Calculated properties

| formula | space group | system | theory | remark | result |
|---|---|---|---|---|---|
| polar orthorhombic HfO₂ | Pca2₁ | C–F defect pair (CO–FO), ground-state structure at each charge state q | r2SCAN | its two charges lie on unlike sites or axes; not checked against measurements | transition level above valence band (+1/-1) 2.08 eV; pressure coefficient of the transition level's height above the valence band (+1/-1) 1 meV/GPa; pressure coefficient of the transition level's depth below the conduction band (+1/-1) 10 meV/GPa |
| interstitial O in amorphous In-Ga-Zn oxide (In:Ga:Zn = 2:1:2) | - | mean over sites | r2SCAN | a learned potential made the glass; not checked against measurements, and a related check on crystals missed | transition level above valence band (0/-2) 0.61 eV |
| zinc-blende GeSi | F-43m | Na on Ge's site | HSE06 + a hydrogenic model with r2SCAN's band mass | not converged with the cell's size | transition level above valence band (0/-1) 0.03 eV; transition level below conduction band (0/-1) 1.06 eV |
| C-type Y₂O₃ | - | substitutional Pb impurity at the Y site (PbY), site 8a, first coordination shell 6 × O, average site–O distance 2.28 Å | HSE06 | spin-orbit coupling matters here, and is left out; a charge may not be stable; the carriers may be the host's own; the host's gap may be too narrow; this method missed its lab check | transition level above valence band (-1/-2) 5.38 eV; transition level below conduction band (-1/-2) 0.27 eV; transition level above valence band (-2/-3) 5.54 eV; transition level below conduction band (-2/-3) 0.12 eV |